{"formula": "Fe2CoSn", "sg": "F-43m", "case": "interstitial Br (Br_i)", "xc": "DFT-r2SCAN", "excess volume of the cell with one added Br atom over the pristine cell [Å³]": 37.7, "change in total magnetic moment of the cell on adding one Br atom [Bohr magnetons]": 4}
{"formula": "La5RhGa2", "sg": "Pbam", "case": "interstitial Br (Br_i)", "xc": "DFT-r2SCAN", "excess volume of the cell with one added Br atom over the pristine cell [Å³]": 15.0, "change in total magnetic moment of the cell on adding one Br atom [Bohr magnetons]": 0.00}
{"formula": "MgHg3Te4", "sg": "P-43m", "case": "interstitial Br", "xc": "r2SCAN+rVV10", "excess volume of the cell with one added Br atom over the pristine cell [Å³]": 35.5, "change in total magnetic moment of the cell on adding one Br atom [Bohr magnetons]": 0.00}